DFT results

Task: estimate the G0W0@r2SCAN result for Rh<sub>2</sub>TiGe (space group I4/mmm).
Answer: τ<sub>e</sub> at 2 eV (G₀W₀) 4.6 fs, inelastic mean free path (IMFP) of 2 eV electrons from G₀W₀ 1.5 nm, inelastic mean free path (IMFP) of 5 eV electrons from G₀W₀ 1.1 nm, inelastic lifetime τ of 2 eV holes in the G0W0 approximation 12.1 fs and G0W0 hole inelastic mean free path at 2 eV 3.9 nm

Q: What does G0W0@r2SCAN give for CaCu<sub>4</sub>Al<sub>8</sub> (space group I4/mmm)?
A: The τ<sub>e</sub> at 2 eV (G₀W₀) is 14.4 fs, the inelastic mean free path (IMFP) of 2 eV electrons from G₀W₀ is 11.6 nm, the inelastic mean free path (IMFP) of 5 eV electrons from G₀W₀ is 1.5 nm, the inelastic lifetime τ of 2 eV holes in the G0W0 approximation is 16.7 fs and the G0W0 hole inelastic mean free path at 2 eV is 9.5 nm.

Q: What does G0W0@r2SCAN give for MgZr4C3 (space group R-3m)?
A: The τ<sub>e</sub> at 2 eV (G₀W₀) is 6.1 fs, the inelastic mean free path (IMFP) of 2 eV electrons from G₀W₀ is 2.0 nm, the inelastic mean free path (IMFP) of 5 eV electrons from G₀W₀ is 0.6 nm, the inelastic lifetime τ of 2 eV holes in the G0W0 approximation is 8.1 fs and the G0W0 hole inelastic mean free path at 2 eV is 2.3 nm.

Task: estimate the G0W0@r2SCAN result for Cu<sub>2</sub>ZnGeTe<sub>4</sub> (space group I-42m).
Answer: τ<sub>e</sub> at 2 eV (G₀W₀) 14.0 fs, inelastic mean free path (IMFP) of 2 eV electrons from G₀W₀ 5.1 nm, inelastic mean free path (IMFP) of 5 eV electrons from G₀W₀ 1.9 nm, inelastic lifetime τ of 2 eV holes in the G0W0 approximation 7.4 fs and G0W0 hole inelastic mean free path at 2 eV 1.2 nm

Task: estimate the G0W0@r2SCAN result for Sc<sub>6</sub>Mg<sub>2</sub>N (space group Fm-3m).
Answer: τ<sub>e</sub> at 2 eV (G₀W₀) 2.6 fs, inelastic mean free path (IMFP) of 2 eV electrons from G₀W₀ 0.49 nm, inelastic mean free path (IMFP) of 5 eV electrons from G₀W₀ 0.2 nm, inelastic lifetime τ of 2 eV holes in the G0W0 approximation 1.7 fs and G0W0 hole inelastic mean free path at 2 eV 0.9 nm

Task: estimate the G0W0@r2SCAN result for Hf<sub>2</sub>ZrSi<sub>2</sub> (space group P4/mbm).
Answer: τ<sub>e</sub> at 2 eV (G₀W₀) 8.1 fs, inelastic mean free path (IMFP) of 2 eV electrons from G₀W₀ 3.2 nm, inelastic mean free path (IMFP) of 5 eV electrons from G₀W₀ 0.6 nm, inelastic lifetime τ of 2 eV holes in the G0W0 approximation 4.4 fs and G0W0 hole inelastic mean free path at 2 eV 1.3 nm

Task: estimate the G0W0@r2SCAN result for A15 Ti3Hg (space group Pm-3n).
Answer: τ<sub>e</sub> at 2 eV (G₀W₀) 3.28 fs, inelastic mean free path (IMFP) of 2 eV electrons from G₀W₀ 0.7 nm, inelastic mean free path (IMFP) of 5 eV electrons from G₀W₀ 0.4 nm, inelastic lifetime τ of 2 eV holes in the G0W0 approximation 2.3 fs and G0W0 hole inelastic mean free path at 2 eV 0.8 nm

Q: What does G0W0@r2SCAN give for BiThTe (space group P4/nmm)?
A: The τ<sub>e</sub> at 2 eV (G₀W₀) is 1.8 fs, the inelastic mean free path (IMFP) of 2 eV electrons from G₀W₀ is 0.3 nm, the inelastic mean free path (IMFP) of 5 eV electrons from G₀W₀ is 0.5 nm, the inelastic lifetime τ of 2 eV holes in the G0W0 approximation is 16.9 fs and the G0W0 hole inelastic mean free path at 2 eV is 10.2 nm.

Q: What does G0W0@r2SCAN give for BaCu<sub>2</sub>As<sub>2</sub> (space group I4/mmm)?
A: The τ<sub>e</sub> at 2 eV (G₀W₀) is 7.0 fs, the inelastic mean free path (IMFP) of 2 eV electrons from G₀W₀ is 4.6 nm, the inelastic mean free path (IMFP) of 5 eV electrons from G₀W₀ is 1.83 nm, the inelastic lifetime τ of 2 eV holes in the G0W0 approximation is 4.2 fs and the G0W0 hole inelastic mean free path at 2 eV is 1.4 nm.

Q: What does G0W0@r2SCAN give for Sc<sub>5</sub>BS<sub>4</sub> (space group I4/m)?
A: The τ<sub>e</sub> at 2 eV (G₀W₀) is 4.1 fs, the inelastic mean free path (IMFP) of 2 eV electrons from G₀W₀ is 0.9 nm, the inelastic mean free path (IMFP) of 5 eV electrons from G₀W₀ is 0.3 nm, the inelastic lifetime τ of 2 eV holes in the G0W0 approximation is 5.1 fs and the G0W0 hole inelastic mean free path at 2 eV is 0.64 nm.

Q: What does G0W0@r2SCAN give for Bi<sub>3</sub>Te<sub>2</sub>Se<sub>2</sub> (space group C2/m)?
A: The τ<sub>e</sub> at 2 eV (G₀W₀) is 5.1 fs, the inelastic mean free path (IMFP) of 2 eV electrons from G₀W₀ is 2.7 nm, the inelastic mean free path (IMFP) of 5 eV electrons from G₀W₀ is 2.24 nm, the inelastic lifetime τ of 2 eV holes in the G0W0 approximation is 16.5 fs and the G0W0 hole inelastic mean free path at 2 eV is 5.3 nm.

Task: estimate the G0W0@r2SCAN result for Sc<sub>2</sub>S (space group R-3m).
Answer: τ<sub>e</sub> at 2 eV (G₀W₀) 2.92 fs, inelastic mean free path (IMFP) of 2 eV electrons from G₀W₀ 1.0 nm, inelastic mean free path (IMFP) of 5 eV electrons from G₀W₀ 0.4 nm, inelastic lifetime τ of 2 eV holes in the G0W0 approximation 2.0 fs and G0W0 hole inelastic mean free path at 2 eV 0.7 nm

Q: What does G0W0@r2SCAN give for HfIr<sub>2</sub> (space group I4<sub>1</sub>/amd)?
A: The τ<sub>e</sub> at 2 eV (G₀W₀) is 15.92 fs, the inelastic mean free path (IMFP) of 2 eV electrons from G₀W₀ is 3.3 nm, the inelastic mean free path (IMFP) of 5 eV electrons from G₀W₀ is 1.2 nm, the inelastic lifetime τ of 2 eV holes in the G0W0 approximation is 6.2 fs and the G0W0 hole inelastic mean free path at 2 eV is 1.3 nm.

Q: What does G0W0@r2SCAN give for Au5Sn4Sb (space group R-3m)?
A: The τ<sub>e</sub> at 2 eV (G₀W₀) is 8.5 fs, the inelastic mean free path (IMFP) of 2 eV electrons from G₀W₀ is 10.8 nm, the inelastic mean free path (IMFP) of 5 eV electrons from G₀W₀ is 3.1 nm, the inelastic lifetime τ of 2 eV holes in the G0W0 approximation is 8.3 fs and the G0W0 hole inelastic mean free path at 2 eV is 9.0 nm.

Task: estimate the G0W0@r2SCAN result for SrPtZn<sub>3</sub>Ge (space group P-6m2).
Answer: τ<sub>e</sub> at 2 eV (G₀W₀) 6.67 fs, inelastic mean free path (IMFP) of 2 eV electrons from G₀W₀ 4.1 nm, inelastic mean free path (IMFP) of 5 eV electrons from G₀W₀ 1.5 nm, inelastic lifetime τ of 2 eV holes in the G0W0 approximation 7.0 fs and G0W0 hole inelastic mean free path at 2 eV 3.5 nm

Task: estimate the G0W0@r2SCAN result for La<sub>2</sub>Rh<sub>3</sub>Bi<sub>2</sub> (space group I2<sub>1</sub>3).
Answer: τ<sub>e</sub> at 2 eV (G₀W₀) 10.5 fs, inelastic mean free path (IMFP) of 2 eV electrons from G₀W₀ 1.6 nm, inelastic mean free path (IMFP) of 5 eV electrons from G₀W₀ 0.5 nm, inelastic lifetime τ of 2 eV holes in the G0W0 approximation 5.7 fs and G0W0 hole inelastic mean free path at 2 eV 0.51 nm

Q: What does G0W0@r2SCAN give for MgAg3Sn (space group Cmcm)?
A: The τ<sub>e</sub> at 2 eV (G₀W₀) is 14.2 fs, the inelastic mean free path (IMFP) of 2 eV electrons from G₀W₀ is 13.4 nm, the inelastic mean free path (IMFP) of 5 eV electrons from G₀W₀ is 3.26 nm, the inelastic lifetime τ of 2 eV holes in the G0W0 approximation is 11.0 fs and the G0W0 hole inelastic mean free path at 2 eV is 9.4 nm.

Q: What does G0W0@r2SCAN give for Ta4GaC3 (space group P63/mmc)?
A: The τ<sub>e</sub> at 2 eV (G₀W₀) is 9.7 fs, the inelastic mean free path (IMFP) of 2 eV electrons from G₀W₀ is 4.0 nm, the inelastic mean free path (IMFP) of 5 eV electrons from G₀W₀ is 0.8 nm, the inelastic lifetime τ of 2 eV holes in the G0W0 approximation is 13.3 fs and the G0W0 hole inelastic mean free path at 2 eV is 5.4 nm.

Q: What does G0W0@r2SCAN give for Mo<sub>3</sub>B (space group Cmcm)?
A: The τ<sub>e</sub> at 2 eV (G₀W₀) is 8.3 fs, the inelastic mean free path (IMFP) of 2 eV electrons from G₀W₀ is 2.7 nm, the inelastic mean free path (IMFP) of 5 eV electrons from G₀W₀ is 0.9 nm, the inelastic lifetime τ of 2 eV holes in the G0W0 approximation is 7.9 fs and the G0W0 hole inelastic mean free path at 2 eV is 2.1 nm.

Task: estimate the G0W0@r2SCAN result for MgCd (space group Pm-3m).
Answer: τ<sub>e</sub> at 2 eV (G₀W₀) 12.6 fs, inelastic mean free path (IMFP) of 2 eV electrons from G₀W₀ 18.5 nm, inelastic mean free path (IMFP) of 5 eV electrons from G₀W₀ 3.5 nm, inelastic lifetime τ of 2 eV holes in the G0W0 approximation 10.2 fs and G0W0 hole inelastic mean free path at 2 eV 12.7 nm